DFT results

Crystal  Symmetry  Case  Functional  Result
scandium(III) sulfide (Sc2S3)  #167  (11-20) plane strained biaxially by +1.6%, remaining dimensions unchanged  DFT-r2SCAN  mean distance to the nearest neighbour 2.581 Å; shortest distance from S to its first shell of neighbours 2.579 Å; longest distance from S to its first shell of neighbours 2.647 Å
Zn2CaSeO6  #148  at the lattice parameters of CaZn2TeO6  DFT-r2SCAN  mean distance to the nearest neighbour 1.904 Å; mean distance from the Se site to its 6 nearest neighbours 1.826 Å
Al5Ag2  #12  at the lattice parameters of Co2Al5  DFT-r2SCAN  mean distance to the nearest neighbour 2.602 Å; mean distance from the Ag site to its 12 nearest neighbours 2.643 Å
NbHfCo4Si4  #65  at the lattice parameters of Co4HfZrSi4  DFT-r2SCAN  mean distance to the nearest neighbour 2.353 Å; mean distance from the Nb site to its 16 nearest neighbours 2.947 Å
rhombohedral Al4C3  R-3m  +3.38% shear strain between [1-100] and [0001]  DFT-r2SCAN  mean distance to the nearest neighbour 1.958 Å; shortest distance from Al to its first shell of neighbours 1.915 Å; longest distance from Al to its first shell of neighbours 2.160 Å
Cu5AgSi  P4/mmm  on the lattice of Pd5AgSi  DFT-r2SCAN  mean distance to the nearest neighbour 2.545 Å; mean distance from the Cu site to its first shell of neighbours 2.664 Å
fluorite-type barium fluoride  -  (001) plane strained biaxially by -3%, remaining dimensions unchanged  DFT-PBEsol  mean distance to the nearest neighbour 2.602 Å; shortest distance from F to its first shell of neighbours 2.602 Å; longest distance from F to its first shell of neighbours 2.602 Å
Ru2Sc3Al  #123  at the lattice parameters of MgSc3Ru2  DFT-r2SCAN  mean distance to the nearest neighbour 2.834 Å; mean distance from the Al site to its 12 nearest neighbours 3.191 Å
V2W4CN5  #156  at the lattice parameters of Nb4V2CN5  DFT-r2SCAN  mean distance to the nearest neighbour 2.157 Å; mean distance from the W site to its 6 nearest neighbours 2.174 Å
Pt2Ir3La  #191  at the lattice parameters of LaIr3Ni2  DFT-r2SCAN  mean distance to the nearest neighbour 2.614 Å; mean distance from the Pt site to its 6 nearest neighbours 2.528 Å
α-Al4SiC4  -  [1-100] axis strained by +3%, remaining dimensions unchanged  DFT-HSE06  mean distance to the nearest neighbour 1.944 Å; shortest distance from Al to its first shell of neighbours 1.913 Å; longest distance from Al to its first shell of neighbours 2.213 Å
Mo3Pb  Pm-3n  on the lattice of Mo3Sn  DFT-r2SCAN  mean distance to the nearest neighbour 2.622 Å; mean distance from the Pb site to its 12 nearest neighbours 2.847 Å
WZr4  #87  at the lattice parameters of Ti4W  DFT-r2SCAN  mean distance to the nearest neighbour 2.716 Å; mean distance from the Zr site to its 14 nearest neighbours 2.995 Å
PdAu  #59  at the lattice parameters of AuCu  DFT-r2SCAN  mean distance to the nearest neighbour 2.669 Å; mean distance from the Pd site to its 11 nearest neighbours 2.713 Å
Ag4PdYb  #216  at the lattice parameters of YbPdCu4  DFT-r2SCAN  mean distance to the nearest neighbour 2.609 Å; mean distance from the Ag site to its 6 nearest neighbours 2.471 Å
ZrTa  P4/nmm  on the lattice of ZrMo  DFT-r2SCAN  mean distance to the nearest neighbour 2.838 Å; mean distance from the Ta site to its 13 nearest neighbours 2.997 Å